DFT results

crystal, space group, theory, electron effective mass [m_e]
InAlO3, R32, revPBE+D3(BJ), 0.26